With DFT (r2SCAN), we obtain for Pa3GeSe2(001) (space group Immm) (remark: on (001), next to Pa) a r2SCAN activation energy for H2 dissociation from the gas phase of 0.04 eV, an energy barrier for H2 dissociation from the molecularly adsorbed state (r²SCAN) of 0.31 eV, an energy of the H2 dissociation transition state with the r2SCAN functional of 0.04 eV and a r2SCAN dissociative adsorption energy of H2 (adjacent fragments) of -0.22 eV.
Calculations on the (010) surface of NbGaSi (space group Fdd2) with DFT (r2SCAN) (remark: on (010), with the saddle 0.21 eV below the gas) yield a r2SCAN activation energy for H2 dissociation from the gas phase of 0 eV.
With DFT (r2SCAN), we obtain for RbRa27In24OSe19(001) (space group Cm) (remark: on the Ra2Se side of (001), nearest to O and Ra) a r2SCAN activation energy for H2 dissociation from the gas phase of 0.05 eV, an energy barrier for H2 dissociation from the molecularly adsorbed state (r²SCAN) of 0.14 eV and an energy of the H2 dissociation transition state with the r2SCAN functional of 0.05 eV.
Calculations on ordered In0.875Al0.125Sb(110) (space group F-43m) with DFT (r2SCAN) (remark: on the In3AlSb4 side of (110), nearest to Al) yield a r2SCAN activation energy for H2 dissociation from the gas phase of 0.94 eV and an energy of the H2 dissociation transition state with the r2SCAN functional of 0.94 eV.
With DFT (r2SCAN), we obtain for the (001) surface of ThSiSe (space group I4/mmm) (remark: on (001), nearest to Se and Th) a r2SCAN activation energy for H2 dissociation from the gas phase of 2.13 eV, an energy of the H2 dissociation transition state with the r2SCAN functional of 2.13 eV and a r2SCAN dissociative adsorption energy of H2 (adjacent fragments) of 2.04 eV.
Calculations on the (110) surface of zinc-blende BeS (space group F-43m) with DFT (r2SCAN) (remark: on (110), next to Be and S) yield a r2SCAN activation energy for H2 dissociation from the gas phase of 1.06 eV, a r2SCAN dissociative adsorption energy of H2 (adjacent fragments) of 0.98 eV and an energy of the H2 dissociation transition state with the r2SCAN functional of 1.06 eV.
With DFT (r2SCAN), we obtain for the (0001) surface of Zr4Hg4C3 (space group P-3m1) (remark: on (0001), next to Hg) a r2SCAN activation energy for H2 dissociation from the gas phase of 1.55 eV, an energy of the H2 dissociation transition state with the r2SCAN functional of 1.55 eV and a r2SCAN dissociative adsorption energy of H2 (adjacent fragments) of 1.13 eV.
With DFT (r2SCAN), we obtain for RuSbAs(001) (space group P2_1/c) (remark: on (001), with the saddle 0.55 eV below the gas) a r2SCAN activation energy for H2 dissociation from the gas phase of 0 eV.